## Al(N(CH3)2)Cl2 adsorbed on Al/Ru-terminated RuAl(110)
rev-vdW-DF2 results
nearest surface Ru distance from adsorbate Al: 2.62 Å
shortest bond from adsorbate Al to surface Al: 2.70 Å
nearest surface Ru distance from adsorbate Cl: 2.63 Å
d(C–H) in the adsorbate: 1.18 Å
d(Al–N) in the adsorbate: 1.87 Å
d(C–N) in the adsorbate: 1.42 Å